Calculated properties

| compound | space group | system | method | result |
|---|---|---|---|---|
| Cs3Au(N3)2 | P4/nbm | - | hybrid DFT (HSE06) | calculated smallest valence-to-conduction band separation at the same k-point 3.50 eV |
| CsLaCuSe₃ | Cmcm | no spin | r2SCAN+rVV10 | heat of formation -1.39 eV atom⁻¹ |